DFT results

r²SCAN predicts that InPt3Pd12 (No. 123) has a number of 5p electrons per indium atom in filled states of 1.9 and an occupied In 5p band centre relative to E_F of -3.73 eV.